First-principles data

Task: estimate the r2SCAN result for a neutral Ru vacancy (VRu) in RuPS [P2<sub>1</sub>/c, monoclinic] (in the ruthenium-rich limit).
Answer: formation energy 4.6 eV